At the r2SCAN on HSE06 geometries level, the point defect Mo_i in monoclinic HfO2 (charge -1, spin 1/2, about C1 symmetry, nucleus: O with 3 Hf at 2.12 to 2.17 Å and 1 Mo at 2.14 Å, 2.14 Å from the atom with the most spin) (remark: in a test radical the isotropic part was over 25% off the all-electron value) shows a ¹⁷O hyperfine coupling (A_xx + A_yy + A_zz)/3 of -4.81 MHz and a ¹⁷O anisotropic HFCC A_aniso (A∥ = A_iso + 2A_aniso) of -5.11 MHz.
At the DD-PBE0 on HSE06 geometries level, As_Si–V_O in α-quartz SiO2 (charge 0, spin 1/2, about C1 symmetry, nucleus: O with 1 Si at 1.62 Å and 1 As at 1.77 Å, 3.42 Å from the atom with the most spin) shows a ¹⁷O hyperfine coupling (A_xx + A_yy + A_zz)/3 of 15.1 MHz, a ¹⁷O anisotropic HFCC A_aniso (A∥ = A_iso + 2A_aniso) of -2.20 MHz, an oxygen-17 quadrupole coupling constant (QCC) of -7.51 MHz and a Voronoi spin population of the atom of 0.006 electrons.